Computed values

θ-CuAl2 (I4/mcm), Ni on Cu's site
functional: DFT-PBEsol
remark: not checked against measurements
ΔE_f at a hydrostatic volume change ΔV/V_0 = -1.5%: -29 meV
ΔE_f at a hydrostatic volume change ΔV/V_0 = +1.5%: 28 meV
E_f(ε) − E_f(0) for biaxial strain ε = -2% in the (001) plane: -52 meV
E_f(ε) − E_f(0) for biaxial strain ε = +2% in the (001) plane: 37 meV
ΔE_f at -1% strain under uniaxial stress along [100]: -8 meV
ΔE_f at +1% strain under uniaxial stress along [100]: 6 meV

bare W(110), ordered monolayer of the phosphonic acid C10H6F17O3P (R-PO(OH)2 → RPO3* + H2, R = 1H,1H,2H,2H-perfluorodecyl), 3.54 molecules per nm², 1 per cell
functional: r²SCAN+rVV10 on rev-vdW-DF2 geometries
remark: not checked against measurements
ΔE_rxn per molecule (vs uncoated surface + gas, negative if favourable): -4.32 eV
bare-surface work function Φ_0: 5.02 eV

t-Hf₀.₅Zr₀.₅O₂:Fe (P42/nmc) with 12.5% Fe on the cation sublattice and 3.12% charge-compensating V_O on the O sublattice, zero stress, one Hf₁₄Zr₁₄Fe₄O₆₂ special quasirandom structure (SQS)
functional: HSE06 on r²SCAN+rVV10 geometries
remark: the same calculation in r2SCAN+rVV10 missed its lab check; the tetragonal cell is distorted, and is tetragonal only on average
energy relative to the polar orthorhombic Pca2_1 phase: -13.7 meV per formula unit

N on O's site in amorphous InGaZnO4 (cooled at 3 K/ps), at an O site originally bonded to Ga at 1.84 Å, Ga at 1.86 Å, In at 2.20 Å, Fermi level at the conduction band minimum, against ½N2 and ½O2
functional: DFT-HSE06
remark: a learned potential made the glass; not checked against measurements, and a related check on crystals missed; a single hole may be bound too weakly; one site in one model
formation energy in charge state 0: 4.66 eV

dried a-SiO₂ slab with a free OH coverage of 1.4 nm⁻² and strained Si exposed at the surface, Si atom (in Cl3Si; bonded to 3 Cl, and to O of the surface) of reacted SiCl4 (split into Cl3Si (on O) and Cl (on Si)), adsorbate coverage of 0.69 per nm²
functional: r²SCAN ΔSCF on r²SCAN+rVV10 geometries
remark: its lab check passed, but had no case like this; one small patch, and a learned potential made the glass; the surface is metastable, as it has a lower form; other products may be lower
BE(Si 2p3/2) relative to E_vac of the surface prior to adsorption (single-line experimental calibration): 109.46 eV
ΔBE(Si 2p3/2) vs. the substrate peak: 0.65 eV
initial-state part of BE(Si 2p3/2) − BE(substrate Si 2p3/2): 0.98 eV
ΔBE_final(Si 2p3/2) vs. substrate peak: -0.33 eV

α-Al₂O₃, Al-site Co
functional: DFT-HSE06
remark: this method missed its lab check
most positive stable charge state: 1 e
lowest thermodynamically stable charge state: -2 e

a-In–Ga–Zn–O with cation ratio In:Ga:Zn = 2:1:1, O atom (neighbours Ga at 1.80 Å (which has 3 O), Ga at 2.01 Å (5 O), In at 2.11 Å (6 O); 2.75 Å from the defect) at an O vacancy (charge +1; the missing O was bonded to 2 In and 1 Ga; nearest metals Ga at 1.8 Å, In at 2.1 Å, In at 2.4 Å, In at 2.8 Å and Ga at 3.4 Å)
functional: LAK on r²SCAN geometries
remark: a learned potential made the glass; this form is never the stable one in HSE06
atomic s spin population ρ_s in the PAW sphere: 0.004 electrons
l = 1 projected spin population in the atom's PAW augmentation sphere: 0.068 electrons

NiH (Fm3̄m)
functional: rev-vdW-DF2
remark: not checked against measurements
ΔH_f: 0.0 eV atom⁻¹
observed: formation enthalpy = -4.4 kJ/mol

Ti in place of one Si atom 3.8 Å below the Co/Si-terminated CoSi2(110) surface
functional: rev-vdW-DF2
remark: this method missed its lab check on pure metals
ΔE_sub (Ti from Ti(s), Si to Si(s)): -0.32 eV

Al₂O₃/Al₀.₂₅Ga₀.₇₅N(0001) interface with a nearby oxygen vacancy, 0.8 Å into the amorphous Al2O3 from interface 1, the Ga face, (0001), of Al0.25Ga0.75N against Al2O3, total charge 0, reaction: the O vacancy + H2 → 2 H on its cations
functional: DFT-HSE06
remark: one path at one site in one model; an end point may not be fully relaxed; more than one step, with one saddle converged; the path dips below its end; the products have a lower arrangement; not checked against measurements
barrier height for the reverse reaction: 0.98 eV

reaction 8 Al(C2H5)3(g) + RuCl2(CO)3(g) → RuAl6(s) + 2 AlCl(g) + 12 C2H4(g) + 12 C2H6(g) + 3 CO(g)
functional: r²SCAN+rVV10//rev-vdW-DF2
remark: this method missed its lab check, putting depositions too far uphill
ΔE_el for the reaction: 3.57 eV
reaction free energy at 200 °C with each gas at 1 bar: -9.21 eV
reaction free energy at 300 °C with each gas at 1 bar: -11.69 eV
reaction free energy at 400 °C with each gas at 1 bar: -14.10 eV

H-capped silicon (100)-(2×1) surface, one H on each atom of the dimers, reaction Si-H* + HfCp(NMe2)3 → Si-Hf(C5H5)(NMe2)2* + HNMe2 (HfCp(NMe2)3 = (cyclopentadienyl)tris(dimethylamido)hafnium), 1.18 nm² surface unit cell
functional: optB88-vdW//r²SCAN+rVV10
remark: not checked against measurements
reaction energy from the separated reactants to the adsorbed products: -0.62 eV
ΔE_rxn (separated reactants → separated products): -0.21 eV
gaseous product desorption energy: 0.41 eV